DFT results

Formula & Symmetry & Case & Functional & Result \\
\hline
Co$_{2}$TaAs$_{2}$ & #164 & lattice fixed to that of TaCo$_{2}$P$_{2}$ & PBEsol+DMFT & largest local d moment surviving at long times in the paramagnet 0.081 Bohr magnetons; maximum instantaneous local moment of a d shell 1.335 Bohr magnetons; mass enhancement factor 1.204 \\
AlRu$_{2}$Nb & #225 & under uniaxial strain of -0.8% in the [001] direction & PBEsol+DMFT & largest local d moment surviving at long times in the paramagnet 0.027 Bohr magnetons; maximum instantaneous local moment of a d shell 1.650 Bohr magnetons \\
Hg$_{2}$MnZnS$_{2}$Se$_{2}$ & P1 & (001)-plane biaxial strain: -1.5% & PBEsol+DMFT & largest local d moment surviving at long times in the paramagnet 4.781 Bohr magnetons; maximum instantaneous local moment of a d shell 4.805 Bohr magnetons \\
HfVCN & #109 & - & PBEsol+DMFT & largest local d moment surviving at long times in the paramagnet 0.528 Bohr magnetons; maximum instantaneous local moment of a d shell 1.846 Bohr magnetons; mass enhancement factor 1.540 \\
Zn$_{2}$PdY$_{3}$ & #123 & - & PBEsol+DMFT & largest local d moment surviving at long times in the paramagnet 0.021 Bohr magnetons; maximum instantaneous local moment of a d shell 0.742 Bohr magnetons; mass enhancement factor 1.001 \\
Ni2AgGa2 & P-3m1 & on the lattice of Pt2AgGa2 & PBEsol+DMFT & largest local d moment surviving at long times in the paramagnet 0.088 Bohr magnetons; maximum instantaneous local moment of a d shell 0.993 Bohr magnetons; mass enhancement factor 1.384 \\
FeAs$_{2}$O & #26 & under uniaxial strain of -1.2% in the [100] direction & PBEsol+DMFT & largest local d moment surviving at long times in the paramagnet 3.761 Bohr magnetons; maximum instantaneous local moment of a d shell 3.803 Bohr magnetons \\
RuLaNaH$_{6}$ & #216 & strained +4.5% in shear between [001] and [110] & PBEsol+DMFT & largest local d moment surviving at long times in the paramagnet 0.037 Bohr magnetons; maximum instantaneous local moment of a d shell 1.286 Bohr magnetons \\